CoCuCsS<sub>2</sub> (I-4m2, No. 119), [001] axis strained uniaxially by +4.5% by PBEsol → lattice parameter along the a axis 3.797 Å, cell parameter along the c axis 14.44 Å, crystal density 5.099 g/cc, ⟨d<sub>NN</sub>⟩ 2.550 Å, minimum first-shell coordination distance d<sub>min</sub> of Co 2.303 Å, distance from cobalt to the furthest atom in its first coordination sphere 2.303 Å
Ga<sub>4</sub>In<sub>3</sub>SbAs<sub>6</sub> (R3m, No. 160) by r2SCAN → lattice parameter along the a axis 4.192 Å, cell parameter along the c axis 72.02 Å, crystal density 5.431 g/cc, ⟨d<sub>NN</sub>⟩ 2.506 Å, minimum first-shell coordination distance d<sub>min</sub> of Sb 2.603 Å, distance from antimony to the furthest atom in its first coordination sphere 2.825 Å
Pb6SSeTe4 (#8) by PBEsol → ΔE<sub>f</sub> -0.41 eV per atom
Cd3SnMgSe5 (R3m) by WC (remark: doubtful: it includes the strain energy of another functional's geometry) → ΔE<sub>f</sub> -0.67 eV per atom
TiK2Br4I2 (C2/m, No. 12), at a pressure of 1.5 GPa by WC (remark: doubtful) → electron band mass 1.48 m₀
KNiO6I (P312), -1.2% uniaxial strain along [0001] by RS-DDH → lowest photon energy hν with α ≥ 10 μm⁻¹ 3.704 eV, R(589 nm) 13.16 %, RI at 589 nm 2.139, extinction coefficient κ (λ = 589 nm) 0.000, RI at 193 nm 1.770, extinction coefficient κ (λ = 193 nm) 0.879
Sn<sub>6</sub>CuAu<sub>3</sub>Ni<sub>2</sub> (P-31c, No. 163) by r2SCAN → lattice parameter along the a axis 7.189 Å, cell parameter along the c axis 10.65 Å, crystal density 10.34 g/cc, ⟨d<sub>NN</sub>⟩ 2.629 Å, minimum first-shell coordination distance d<sub>min</sub> of Sn 2.625 Å, distance from tin to the furthest atom in its first coordination sphere 2.864 Å
Ag<sub>3</sub>Ni<sub>4</sub>Co (P4mm, No. 99) by PET-OMat-S (machine-learned potential) → bulk modulus B<sub>0</sub> 136 GPa